Simulation summary

crystal, space group, case, functional, remark, result
cubic SrTiO3, "Pm-3m, No. 221", Sr-site Pt, r2SCAN with HSE06 band edges, "not converged with the cell's size; spin-orbit coupling matters here, and is left out; less sure for a partly filled d or f shell; a charge may not be stable; an unsure finite-size correction; the carriers may be the host's own; the host's gap is unsure", charge-state transition level (+6/+5) referenced to the VBM 0.28 eV; charge-state transition level (+6/+5) under the CBM 3.05 eV
AlN, -, "vacant N site neighboring Al-site Be, total magnetic moment 0 μB for q = +2 and 1 μB for q = +1", r2SCAN, this method missed its lab check, charge-state transition level (+2/+1) referenced to the VBM 0.94 eV; charge-state transition level (+2/+1) under the CBM 3.97 eV